{"compound": "aqueous conversion of [Cd(HO2)(H2O)5]⁺ (octahedral, singlet, ligand bound by 1 O, protonated at O) to [Cd(HO2)(H2O)4]⁺ (trigonal bipyramidal, singlet, ligand bound by 1 O, protonated at O)", "system": "balanced by liquid water; ligand, in any protonation state: peroxide", "method": "PBE0-D3(BJ)/SMD//B3LYP-D4 with no outer waters", "remark": "not checked against measurements; a structure keeps a stray imaginary mode", "standard Gibbs energy difference (products − reactants) at 25 °C [kJ mol⁻¹]": 2.9}
{"compound": "aqueous conversion of [Mn(NO3)(H2O)5]⁺ (octahedral, sextet, ligand bound by 1 O) to [Mn(NO3)(H2O)4]⁺ (octahedral, sextet, ligand bound by 2 O)", "system": "balanced by liquid water; ligand, in any protonation state: nitrate", "method": "LC-ωPBE-D3(BJ)/SMD//B3LYP-D4 with no outer waters", "remark": "not checked against measurements", "standard Gibbs energy difference (products − reactants) at 25 °C [kJ mol⁻¹]": -4.1}
{"compound": "aqueous conversion of [In(HP2O7)(OH)(H2O)3]⁻ (octahedral, singlet, ligand bound by 2 phosphoryl O, protonated at phosphoryl O) to [In(H2P2O7)(OH)2(H2O)2]⁻ (octahedral, singlet, ligand bound by 2 phosphoryl O, protonated at phosphoryl O ×2)", "system": "balanced by liquid water; ligand, in any protonation state: pyrophosphate", "method": "LC-ωPBE-D3(BJ)/SMD//B3LYP-D4 with no outer waters", "remark": "not checked against measurements", "standard Gibbs energy difference (products − reactants) at 25 °C [kJ mol⁻¹]": 0.5}
{"compound": "the aqueous conversion of [In(C7H5O3)(OH)(H2O)4]⁺ (octahedral, singlet, ligand bound by 1 carboxyl O, protonated at phenolic O) to [In(C7H4O3)(H2O)4]⁺ (octahedral, singlet, ligand bound by 1 carboxyl O and 1 phenolic O)", "system": "balanced by liquid water; ligand, in any protonation state: salicylate", "method": "LC-ωPBE-D3(BJ)/SMD//B3LYP-D4 with no outer waters", "remark": "not checked against measurements", "standard Gibbs energy difference (products − reactants) at 25 °C [kJ mol⁻¹]": -1.3}
{"compound": "the aqueous conversion of [Zn(C6H5O)(H2O)5]⁺ (octahedral, singlet, ligand bound by 1 phenolic O) to [Zn(C6H5O)(H2O)3]⁺ (tetrahedral, singlet, ligand bound by 1 phenolic O)", "system": "balanced by liquid water; ligand, in any protonation state: phenolate", "method": "PBE0-D3(BJ)/SMD//B3LYP-D4 with no outer waters", "remark": "not checked against measurements", "standard Gibbs energy difference (products − reactants) at 25 °C [kJ mol⁻¹]": 5.9}
{"compound": "the aqueous conversion of [TiO(C2H3O2)2(H2O)2] (distorted pentagonal bipyramidal, singlet, ligand bound by 4 carboxyl O) to [Ti(C2H3O2)(C2H4O2)(OH)3] (octahedral, singlet, ligand bound by 3 carboxyl O, protonated at carboxyl O)", "system": "balanced by liquid water; ligand, in any protonation state: acetate", "method": "LC-ωPBE-D3(BJ)/SMD//B3LYP-D4 with no outer waters", "remark": "not checked against measurements", "standard Gibbs energy difference (products − reactants) at 25 °C [kJ mol⁻¹]": 10.9}
{"compound": "aqueous conversion of [Co(OH)2(H2O)4] (octahedral, quartet) to [Co(OH)2(H2O)2] (tetrahedral, quartet)", "system": "balanced by liquid water", "method": "r²SCAN-D4/SMD//B3LYP-D4 with no outer waters", "remark": "not checked against measurements", "standard Gibbs energy difference (products − reactants) at 25 °C [kJ mol⁻¹]": -11.0}
{"compound": "aqueous conversion of [In(C6H5O7)(H2O)3] (octahedral, singlet, ligand bound by 1 alcohol O and 2 carboxyl O, protonated at carboxyl O) to [In(C6H6O7)(OH)(H2O)2] (octahedral, singlet, ligand bound by 1 alcohol O and 2 carboxyl O, protonated at carboxyl O ×2)", "system": "balanced by liquid water; ligand, in any protonation state: citrate", "method": "LC-ωPBE-D3(BJ)/SMD//B3LYP-D4 with no outer waters", "remark": "not checked against measurements", "standard Gibbs energy difference (products − reactants) at 25 °C [kJ mol⁻¹]": 19.4}
{"compound": "the aqueous conversion of [Mn(NH3)(OH)(H2O)4]⁺ (octahedral, sextet) to [Mn(NH3)(OH)(H2O)2]⁺ (tetrahedral, sextet)", "system": "balanced by liquid water", "method": "PBE0-D3(BJ)/SMD//B3LYP-D4 with no outer waters", "remark": "not checked against measurements", "standard Gibbs energy difference (products − reactants) at 25 °C [kJ mol⁻¹]": 2.8}
{"compound": "the aqueous conversion of [WO2F3(H2O)]⁻ (distorted octahedral, singlet) to [WO2F3]⁻ (trigonal bipyramidal, singlet)", "system": "balanced by liquid water", "method": "r²SCAN-D4/SMD//B3LYP-D4 with no outer waters", "remark": "not checked against measurements", "standard Gibbs energy difference (products − reactants) at 25 °C [kJ mol⁻¹]": 5.3}
{"compound": "aqueous conversion of [W(OH)3(H2O)3]⁺ (distorted octahedral, triplet) to [WO(OH)(H2O)4]⁺ (octahedral, singlet)", "system": "balanced by liquid water", "method": "r²SCAN-D4/SMD//B3LYP-D4 with no outer waters", "remark": "not checked against measurements", "standard Gibbs energy difference (products − reactants) at 25 °C [kJ mol⁻¹]": 50.1}
{"compound": "the aqueous conversion of [Ca(NO3)(H2O)6]⁺ (distorted dodecahedral, singlet, ligand bound by 2 O) to [Ca(NO3)(H2O)5]⁺ (pentagonal bipyramidal, singlet, ligand bound by 2 O)", "system": "balanced by liquid water; ligand, in any protonation state: nitrate", "method": "ωB97M-V/SMD//B3LYP-D4 with no outer waters", "remark": "not checked against measurements", "standard Gibbs energy difference (products − reactants) at 25 °C [kJ mol⁻¹]": -2.7}